According to CCSD(T)//ωB97X-D3(BJ), the gas-phase ion-pair formation e⁻ + triaz → (CH3)2CHNNNC(CH3)2⁺ + H⁻ + e⁻ (parent molecule: the neutral radical of the 1,3-diisopropyltriazenido ligand) (remark: not checked against measurements) has a 0 K thermochemical limit for the reaction of 8.69 eV.

At the B2GP-PLYP-D3(BJ)//ωB97X-D3(BJ) level, the gas-phase dissociative ionization e⁻ + ScCl2(OtBu) → ScCl(OtBu)⁺ + Cl + 2 e⁻ (remark: not checked against measurements) shows a 0 K thermochemical limit for the reaction of 11.46 eV.